First-principles data

[PET-OMat-S (machine-learned potential)] RuPd (P-3m1, #164): atomic volume = 15 Å³/atom
[PBEsol] CsRbLi2Te2 (P4mm): ΘD (elastic) = 161.9 K
[r2SCAN] PtCd5 (Cmmm, #65): lowest q = 0 optical phonon frequency ν_opt (minus sign if imaginary) = 65.05 1/cm
[SevenNet-l3i5 (machine-learned potential)] NbVRh2Pt2Zn2 (C222, #21): E_f = -0.5 eV per atom
[r2SCAN] SrAg2Al2 (I4/mmm): E_f = -0.2 eV per atom
[PBEsol] Ga4AlP2Sb3 (R3m, #160), on the lattice of Ga4AlP2As3: density of states within about 0.2 eV of the Fermi energy = 0.054 states/eV per atom
[r2SCAN] CaAg2Ge2 (Fmmm, #69): density of states within about 0.4 eV of the Fermi energy = 0.298 states/eV per atom
[PBEsol] ilmenite-type LiNbO3 (R-3), +1% biaxial strain in the (11-20) plane: calculated lowest direct bandgap = 3.941 eV [observed: unstrained LiNbO3 (R3c): smallest direct gap = 4.3 eV (single crystal, 298 K, direct transition)]